Computed values

Calculations on a Ga-for-Si substitution paired with an interstitial F atom in 4H-SiC (4H polytype, charge -1, spin 1/2, on the hexagonal site of Si, about C1 symmetry, nucleus: C with 3 Si at 1.85 to 1.87 Å and 1 Ga at 1.93 Å, 3.45 Å from the atom with the most spin) with hybrid DFT (HSE06) (remark: this charge is never the stable one) yield a principal ¹³C hyperfine coupling constant of smallest magnitude of 5.41 MHz, a principal ¹³C hyperfine coupling constant of intermediate magnitude of 5.48 MHz, a principal ¹³C hyperfine coupling constant of largest magnitude of 20.4 MHz and a core spin-polarisation contribution to the ¹³C Fermi contact term of -5.34 MHz.